First-principles data

At the vdW-DF2 level, Sc8P3I3 (C2/m, No. 12) shows an average DOS within approximately ±0.4 eV of the Fermi level of 0.848 states/eV per atom. At the PBEsol level, YSc2InN4 (I-4m2) (-1% uniaxial strain along [110]) shows an atomic volume of 12 Å³ per atom. At the PBEsol level, Cd3SSe2 (Cm, No. 8) (-1.5% strain applied along the [001] axis) shows an atomic volume of 27 Å³ per atom. At the PET-OMat-S (machine-learned potential) level, RuCuAl2 (Amm2, No. 38) ((001) in-plane biaxial strain of -2%) shows an atomic volume of 13 Å³ per atom. According to LDA, YPtBi (F-43m) has an atomic volume of 24 Å³ per atom. At the PBE level, Mn2Fe3Pt4Ni3 (Amm2, No. 38) (+1.5% strain applied along the [001] axis) shows a length of lattice vector a of 3.662 Å, a cell length b of 16.15 Å, a unit-cell parameter c of 5.451 Å, a mass density of 12.71 g/cm³, an average nearest-neighbor distance of 2.619 Å and a d_min(Pt–first shell) of 2.627 Å. According to PBE0@PBE, Ga2S2Te (I41md, No. 109) has a calculated bandgap energy of 3.6 eV. At the vdW-DF-C09 level, FeCoPtNi (Pmm2, No. 25) shows an atomic volume of 12 Å³ per atom.